monoclinic CsBa$_{2}$Br$_{5}$ [P2$_{1}$/c, monoclinic]; an estimate of Eu²⁺'s light (r2SCAN+U ΔSCF and a learned potential's force constants, scaled to measurement); estimated E$_{em}$(Eu²⁺, 5d → 4f) 2.94 eV
rhombohedral strontium hexafluorogermanate [R$\bar{3}$m, rhombohedral]; an estimate of Eu²⁺'s light (r2SCAN+U ΔSCF and a learned potential's force constants, scaled to measurement); estimated E$_{em}$(Eu²⁺, 5d → 4f) 3.71 eV
monticellite (CaMgSiO4) [Pnma], site: Mg; an estimate of Eu²⁺'s light (r2SCAN+U ΔSCF and a learned potential's force constants, scaled to measurement); estimated E$_{em}$(Eu²⁺, 5d → 4f) 1.64 eV
KNaSiF6 [F-43m], site: K; an estimate of Eu²⁺'s light (r2SCAN+U ΔSCF and a learned potential's force constants, scaled to measurement); estimated E$_{em}$(Eu²⁺, 5d → 4f) 3.81 eV
monoclinic Sr$_{2}$MgBr$_{6}$ [P2$_{1}$/c, monoclinic]; an estimate of Eu²⁺'s light (r2SCAN+U ΔSCF and a learned potential's force constants, scaled to measurement); estimated E$_{em}$(Eu²⁺, 5d → 4f) 3.04 eV
monoclinic SrAlSiN$_{3}$ [Cc, monoclinic]; an estimate of Eu²⁺'s light (r2SCAN+U ΔSCF and a learned potential's force constants, scaled to measurement); estimated E$_{em}$(Eu²⁺, 5d → 4f) 2.16 eV
monoclinic NaLiCaI$_{4}$ [P2/m, monoclinic]; r2SCAN+U ΔSCF estimate, scaled to measurement (by force constants at a structure that a learned potential relaxed and DFT didn't); estimated E$_{em}$(Eu²⁺, 5d → 4f) 2.69 eV